DFT results

r2SCAN+U predicts that SrMnP2O7 (strontium manganese pyrophosphate) [P21/c] has a rms displacement at 298 K (Sr, a) of 0.081 Å, a rms displacement at 298 K (Sr, b) of 0.089 Å, a rms displacement at 298 K (Sr, c) of 0.095 Å, a rms displacement at 298 K (Mn, a) of 0.092 Å, a rms displacement at 298 K (Mn, b) of 0.083 Å and a rms displacement at 298 K (Mn, c) of 0.102 Å.
r2SCAN+U predicts that Sr2CrNbO6 [C2/m] has a rms displacement at 298 K (Sr, a) of 0.082 Å, a rms displacement at 298 K (Sr, b) of 0.086 Å, a rms displacement at 298 K (Sr, c) of 0.080 Å, a rms displacement at 298 K (Cr, a) of 0.053 Å, a rms displacement at 298 K (Cr, b) of 0.052 Å and a rms displacement at 298 K (Cr, c) of 0.052 Å.
r2SCAN gives Li2SiO3 (lithium metasilicate) [Cmc21] a rms displacement at 298 K (Li, a) of 0.104 Å, a rms displacement at 298 K (Li, b) of 0.102 Å, a rms displacement at 298 K (Li, c) of 0.113 Å, a rms displacement at 298 K (Si, a) of 0.071 Å, a rms displacement at 298 K (Si, b) of 0.065 Å and a rms displacement at 298 K (Si, c) of 0.062 Å.
r2SCAN predicts that CoNiSi4 [P4/mmm] has a rms displacement at 298 K (Co, c) of 0.061 Å, a rms displacement at 298 K (Co, perpendicular to c) of 0.058 Å, a rms displacement at 298 K (Ni, c) of 0.061 Å, a rms displacement at 298 K (Ni, perpendicular to c) of 0.064 Å, a rms displacement at 298 K (Si, c) of 0.065 Å and a rms displacement at 298 K (Si, perpendicular to c) of 0.065 Å.